Simulation summary

When rhodium platinum boride (RhPt3B2) in No. 6 is calculated with r2SCAN, the DOS at EF with SOC is 0.31 per eV per atom and the cohesive energy per atom with spin-orbit coupling (SOC) is 5.79 eV atom⁻¹. We ran r2SCAN on NiIr in R-3m and found that its DOS at EF with SOC is 1.22 per eV per atom and its cohesive energy per atom with spin-orbit coupling (SOC) is 5.47 eV atom⁻¹.